Task: estimate the DFT (r2SCAN) result for Ba3MoN3 (space group Cmcm).
Answer: lattice constant a 9.249 Å, lattice constant b 11.43 Å, lattice constant c 5.934 Å, density 5.825 g/cm³ and mean distance to the nearest neighbour 2.257 Å